When the surface reaction Ru(C2H5)(CO)2_ads → Ru(CO)2_ads + C2H5_ads over Ru(10-15) is calculated with r2SCAN+rVV10//rev-vdW-DF2 (remark: this method puts whole depositions too far uphill), the reaction energy with each species adsorbed separately is -0.08 eV. We ran transition-state theory on optB88-vdW//r2SCAN+rVV10 on the reaction O-H* + Ru(EtCp)2 → O-Ru(EtCp)* + EtCpH (Ru(EtCp)2 = bis(ethylcyclopentadienyl)ruthenium) at a full inhibitor layer of pyridine (bound by pyridine + H* → C5H6N*; 1.4 per nm²), less one molecule per cell, on amorphous TiO2 with 4.1 OH per nm² (1.46 nm² cell, gas at 10 Pa) (remark: not checked against measurements; one patch of a glass that a learned potential made; with estimated vibrations) and found that its Arrhenius activation energy at 250 °C, relative to the adsorbed state is 1.57 eV, its log10 k_fwd (k_fwd in s⁻¹, adsorbed reactant) at 250 °C is -2.2, its common logarithm of the rate coefficient for the reverse process (per second) at 250 °C is 7.3, its Arrhenius activation energy for desorption of the gaseous product at 250 °C is 0.98 eV, its log10 of the rate coefficient for desorption of the gaseous product in s⁻¹ at 250 °C is 8.8 and its log10 of the reactive sticking probability at 250 °C is -10.5. We ran rev-vdW-DF2//r2SCAN+rVV10 on the reaction Hf(MeCp)2Me(OMe) → C14H19HfO* + H* (by C-H scission; Hf(MeCp)2Me(OMe) = methoxo(methyl)bis(methylcyclopentadienyl)hafnium) at a full inhibitor layer of (dimethylamino)trimethylsilane (bound by SiMe3(NMe2) → SiC5H14N* + ½ H2; 2.0 per nm²) on W(110) (clean surface) (1.48 nm² supercell) (remark: not checked against measurements; the inhibitors move aside, over an unknown barrier; the top may be a constrained point on the way into the layer) and found that its apparent barrier (transition state vs. separated reactants) is 0.42 eV and its shift of the transition-state energy by the inhibitor, inhibited less uninhibited surface, each at its best site is 2.81 eV. When an O atom (bonded to 1 In, 1 Ga and 2 Zn; to 1 In and 2 Zn without the defect; 3.82 Å from the defect) at interstitial H (charge -1; as H on metal; nearest metals Zn at 1.6 Å, In at 1.8 Å, In at 3.2 Å, In at 3.4 Å and Ga at 3.5 Å) in amorphous In-Ga-Zn-O (In:Ga:Zn = 2:1:1) is calculated with LAK on r2SCAN geometries (remark: such values missed their lab check; a learned potential made the glass; usually not the lowest form at this charge; includes a lasting rearrangement of the glass), the ¹⁷O quadrupolar coupling constant C_Q is 1.07 MHz. When an O atom (bonded to 2 Ga and 1 Zn; 2.46 Å from the defect) at an O vacancy (charge +2; the missing O was bonded to 1 In and 2 Zn; nearest metals Zn at 2.2 Å, In at 2.4 Å, Zn at 3.0 Å, Ga at 3.1 Å and Ga at 3.2 Å) in a-InGaZnO4 at a low density of 5.24 g/cm³ is calculated with r2SCAN (remark: not checked against measurements; a learned potential made the glass; without the cell's charged background, about 0.2 eV higher per unit of positive charge; with the core hole its sign may differ), the ΔEB(O 1s, initial state) with respect to the pristine-film O average is 0.62 eV and the initial-state ΔBE(O 1s) vs. the same atom without the defect is 0.60 eV. We ran r2SCAN+rVV10 on a lone Hf ad-atom directly on TiN(100), with no layer in between (remark: the program warned about an electronic state) and found that its shortest interatomic distance to N at the top of the lowest hopping barrier is 2.01 Å, its height above the topmost atom of the clean surface at the saddle point of the lowest-barrier hop is 1.87 Å, its Bader charge at the transition state for the most favourable hop is 0.59 e and its magnitude of the adatom's Hirshfeld spin moment at the transition state of the lowest-barrier hop is 0.00 Bohr magnetons. We ran rev-vdW-DF2 on Ir(CH3C(O)CC(CH3)O)(acac)2 adsorbed on Ir(211) (acac: acetylacetonate) (remark: this method missed its lab check) and found that its formation energy w.r.t. Ir(s) + CH4(g) + H2O(g) + H2(g) is 13.21 eV. We ran transition-state theory on ωB97M-V//r2SCAN+rVV10 on the reaction O-SiH3* + O3 → O-SiH2(OOOH)* (oxidant's insertion; following O-H* + SiH3(NiPr2) → O-SiH3* + HNiPr2; the grafted Si is bonded to one O of the surface) on α-cristobalite SiO2(101) surface with a single-silanol density of 4.9 nm⁻² (1.63 nm² surface cell) (remark: not checked against measurements; one determinant describes ozone poorly) and found that its common logarithm of the rate constant in s⁻¹ for the adsorbed reactant to cross the barrier at 300 °C is 7.3 and its common logarithm of the rate constant in s⁻¹ for the adsorbed reactant to cross the barrier at 400 °C is 8.0. We ran r2SCAN on wurtzite AlN doped with 4.17% Er on the cation sites (σ = 0, single SQS configuration, Al46Er2N48) (remark: not checked against measurements) and found that its unit-cell dimension a is 3.135 Å and its c-axis length is 5.008 Å. We ran r2SCAN on O on N's site at the coherent twin boundary on (111) in BN [F-43m] (a rotation twin, charge +1) and found that its net atomic charge of O from Bader analysis, site nearest the fault plane is -1.57 e, its distance between oxygen and its closest atom, for O on the site nearest the fault plane is 1.646 Å, its Bader charge of O far from the fault is -1.57 e and its dNN(O) far from the fault is 1.644 Å. When the (112) surface of tetragonal (P42/nmc) Hf0.5Zr0.5O2 (indexed on the primitive cell, with water at a chemical potential of -1.5 eV from a free molecule's energy at 0 K, lowest termination found) is calculated with r2SCAN+rVV10 (remark: this method missed its lab check), the surface energy is 1.55 J/m². We ran HSE06 on r2SCAN geometries on a Zn atom (neighbours O at 1.96, 1.98, 2.01 and 2.05 Å; nearest metal Zn at 3.05 Å; 2.05 Å from the defect) at an O vacancy (charge +2; the missing O was bonded to 1 Ga and 3 Zn; nearest metals Zn at 2.1 Å, Zn at 2.4 Å, Ga at 2.5 Å, Ga at 2.9 Å and Zn at 3.2 Å) in amorphous In-Ga-Zn-O (In:Ga:Zn = 1:3:6) (remark: such values missed their lab check; a learned potential made the glass; the structure isn't a minimum in HSE06; includes a lasting rearrangement of the glass; the sign means little, as η is near 1) and found that its QCC C_Q for Zn-67 is -13.1 MHz and its electric field gradient asymmetry parameter is 0.99. When the gas-phase reaction SiH2(thf) → SiH2 + THF (thf: tetrahydrofuran) is calculated with ωB97M(2)//PBE0-D3(BJ) (remark: not checked against measurements), the BDE_298 is 95.6 kJ/mol. When the reaction Rh(CH2CHCHCH2)Cp(g) + 2 HCHO(g) → Rh(s) + 9/2 C2H2(g) + 2 CO(g) + 3 H2(g) is calculated with r2SCAN+rVV10//rev-vdW-DF2 (remark: this method missed its lab check, putting depositions too far uphill), the electronic energy change of the reaction, ΔE is 10.90 eV, the Gibbs reaction energy at 200 °C, all gases at 1 bar each is 5.34 eV, the Gibbs reaction energy at 300 °C, all gases at 1 bar each is 4.36 eV and the Gibbs reaction energy at 400 °C, all gases at 1 bar each is 3.38 eV. When one HF molecule in methylated silica glass (SiCOH) with three Si atoms for every two methyl groups (simulation cell Si27C18O45H54) (lowest-energy interstitial site of one cell, centre 2.12 Å from the nearest pristine host atom, shortest contact with the host H···O 1.59 Å, static configuration) is calculated with r2SCAN+rVV10 (remark: the glass is a bond-switching model), the sum of the net Bader charges of the molecule's atoms is -0.05 e, the guest molecule bond length is 0.962 Å, the largest atomic displacement u_max (glass atoms only) is 0.86 Å and the glass deformation energy E_def is 0.08 eV. When the N_C–O_C pair in 4H-SiC [P63mc, no. 186] (4H polytype, charge 0, spin 1/2, on the hexagonal site of C and the quasi-cubic site of C, about Cs symmetry, nucleus: Si with 4 C at 1.87 to 1.90 Å, 3.1 Å from the atom with the most spin, mean of 2 alike) is calculated with PBEsol on HSE06 geometries (remark: this charge is never the stable one; the isotropic part lacks core polarization), the isotropic hyperfine interaction with the ²⁹Si nucleus is -44.6 MHz and the anisotropic part b of the silicon-29 hyperfine interaction (where A∥ = a + 2b) is -0.61 MHz. When Co_i in diamond (C) (in the most stable geometry along its diffusion pathway) is calculated with HSE06 (remark: a rival form or path lies close; the same calculation in r2SCAN missed its lab check), the relaxation volume ΔV_rel of the 0 charge state is 15.8 Å³. We ran PBE0-D3(BJ)//ωB97X-D3(BJ) on the gas-phase ion-pair formation e⁻ + BCl(OH) → B(OH)⁺ + Cl⁻ + e⁻ (remark: not checked against measurements) and found that its Eth (thermochemical, 0 K) is 9.37 eV. When the aqueous cleavage of the B-N bond of B(OH)2-NHBH2 (a cluster model of boron nitride) by H3PO4 (3 additional explicit H₂O, etchant at 1 mol L⁻¹, associative reaction path) is calculated with LC-ωPBE-D3(BJ)/SMD//B3LYP-D4 (remark: this method missed its lab check), the relative free energy ΔG of the adduct INT3 at 25 °C with the separated reactants as reference is 50.5 kJ/mol, the free energy of the fourth transition state (B–N bond breaking with hydrogen transfer) with respect to the isolated reactants at 25 °C is 74.3 kJ/mol and the relative Gibbs energy of the post-reaction complex (25 °C, separated reactants as zero) is 8.4 kJ/mol. We ran r2SCAN on copper diffusion by exchange with a vacancy in Ti3SiC2 [P63/mmc, no. 194] (substituting for Si, as a complex with a vacant Si site) (remark: not checked against measurements) and found that its Eb(solute–vacancy), with Eb > 0 for attraction is -0.02 eV. When a ferroelectric Pca2_1 Hf0.5Zr0.5O2(111) film sandwiched between Ru(0001) electrodes under short-circuit conditions (6 cation planes thick, ordered alloy, hcp Ru strained to fit the film, abrupt single-domain model, polarization counted from cubic fluorite, with 1/2 O removed and 1/2 F added for each outermost cation at its top interface, polarized toward the top interface, at the interface that the polarization points toward) is calculated with r2SCAN+rVV10 (remark: not checked against measurements), the z(outermost O) − z(outermost cations) in the film (z pointing outward) is 0.73 Å. We ran rev-vdW-DF2//r2SCAN+rVV10 on the etch step (*Si)SiF3 + HF(g) + HF(g) → *SiH + HF(g) + SiF4(g) (HF breaking the last Si-Si back bond, with a second HF as the proton's relay; once the site has reacted with 2 HF) on Si(111):H with one H per top Si (1.15 nm² surface cell) (remark: not checked against measurements) and found that its coadsorption energy of the two molecules before reaction (negative = bound) is -0.61 eV, its overall reaction energy, separated reactants to separated products is -1.59 eV, its ΔE_rxn (separated reactants → adsorbed products, before desorption) is -2.03 eV and its total desorption energy of both gaseous products is 0.44 eV. When the etch step CH3Cl(g) → CH3 (on 1 Ti) + Cl (on 1 Ti) (CH3Cl breaking its C-Cl bond) on bare C54-TiSi2(001) (1.57 nm² surface cell) is calculated with r2SCAN+rVV10 (remark: the surface is metastable, as it has a lower form), the ZPVE correction to the adsorption energy before reaction is 0.03 eV and the reaction ZPE change, ΔZPE_rxn (product minus separated reactants) is -0.08 eV. We ran PBEsol on rescaled r2SCAN geometries on a free-standing 1.83 nm thick (001) film of TiAl [P4/mmm] (indices of the four-atom cell, 9 atomic layers, both faces Al-terminated, 300 K, current along [100]) (remark: not checked against measurements) and found that its ballistic conductance normalised to width is 16.5 G₀/nm, its Sharvin conductance per unit cross section GSh/A is 0.702 ×10¹⁵ S/m², its ballistic conductance per area normalized to the bulk value is 0.785 and its conductivity relative to bulk at the same constant relaxation time is 0.689. When a surface O atom (bonded to 2 Hf, and to Mo of the adsorbate; 0.9 Å below the adsorbate-free surface's top heavy atom) beside the adsorbed product of the step O-H* + MoO2Cl2 → O-MoO2Cl* + HCl on (001)-oriented monoclinic HfO2 after surface hydroxylation (7.6 × 10¹⁴ OH/cm² in bridging sites) (at a coverage of 0.95/nm²) is calculated with r2SCAN+rVV10 (remark: the product may have lower forms), the smallest bonded O–Hf distance is 2.03 Å, the d_max(O–Hf) is 2.15 Å and the O(surface)-Mo(adsorbate) bond distance is 2.12 Å. When a Zn atom (bonded to 4 O; 3.05 Å from the defect) at interstitial H (charge -1; as H on metal; nearest metals Zn at 1.7 Å, Zn at 1.9 Å, Zn at 2.3 Å, Zn at 2.8 Å and Zn at 3.0 Å) in amorphous Ga-Zn oxide (Ga:Zn = 1:1) is calculated with r2SCAN (remark: not checked against measurements; a learned potential made the glass; usually not the lowest form at this charge; includes a lasting rearrangement of the glass; without the cell's charged background, about 0.2 eV higher per unit of positive charge; with the core hole its sign may differ), the ΔEB(Zn 1s, initial state) with respect to the pristine-film Zn average is 0.31 eV and the initial-state ΔBE(Zn 1s) vs. the same atom without the defect is 0.13 eV. When Al-for-Co substitution at the Σ11 (113)[1-10] symmetric tilt grain boundary in cubic fluorite-type CoSi2 (solute coverage of one atom per 0.94 nm²) is calculated with r2SCAN (remark: not checked against measurements; the host has moments that may be an artifact; the fracture surfaces are metastable), the solute-induced change in the work of separation per solute atom in the Rice-Wang model, lowest-energy site on either fracture surface (negative = embrittling) is -1.48 eV, the ΔW_sep (solute at its lowest-energy fracture-surface site) is -0.25 J/m^2 and the fracture-surface segregation energy, lowest over the sites of both surfaces, relative to substitutional solute in bulk CoSi2 (negative = attractive) is -2.36 eV. When the etch step *Al + *OH + HF(g) → *Al-F + H2O(g) (HF turning OH into H2O) on hydroxylated α-Al2O3(0001), with 5.1 terminal OH and 5.1 bridging OH per nm² (1.37 nm² surface cell) is calculated with transition-state theory on rev-vdW-DF2//r2SCAN+rVV10 (remark: not checked against measurements; the products lie above the transition state), the lg(k/s⁻¹) at 25 °C, reactant already adsorbed is 9.6, the lg(k/s⁻¹) at 250 °C, reactant already adsorbed is 10.8 and the lg(k/s⁻¹) at 600 °C, reactant already adsorbed is 11.5. When a polar o-phase (Pca21) ZrO2 (011) film with 8 layers of metal ions and vacuum on both sides (polar axis c, in-plane lattice relaxed, with areas as cut, with 1 × (OH⁻ added on the positive face and H⁺ added on the negative face) per 38 Å² cell) is calculated with r2SCAN on r2SCAN+rVV10 geometries (remark: not checked against measurements; sensitive to the arrangement of H), the vacuum level of the positively polarized surface relative to the negatively polarized surface is 0.86 eV. We ran r2SCAN+rVV10 on wurtzite Al0.75Sc0.25N with Gd on 2.08% of the cation sites (stress-free, one quasi-random Al35Sc12GdN48 cell) and found that its effective coordination number of aluminum is 4.0, its mean bond length around Al is 1.904 Å, its effective coordination number of scandium is 4.0, its mean bond length around Sc is 2.075 Å, its effective coordination number of gadolinium is 4.0 and its mean bond length around Gd is 2.214 Å. When electron-impact cracking of ReOF3 gas to ReOF2⁺ + F + 2e⁻ is calculated with r2SCAN-D4//ωB97X-D3(BJ) (remark: not checked against measurements; a ground state's spin is unsure), the Eth (thermochemical, 0 K) is 13.78 eV. When the gas-phase ligand exchange Ni(CH2CHCH2)Cp + AlH3 → NiH(CH2CHCH2) + AlH2Cp is calculated with ωB97X-D3(BJ), the entropy change at 298 K and 1 bar from the separated reactants to the singlet activated complex of step 1 of 2 is -156.4 J/(mol K) and the ZPE contribution to ΔH‡ referenced to infinitely separated reactants (singlet channel, step 1 of 2) is 6.6 kJ/mol.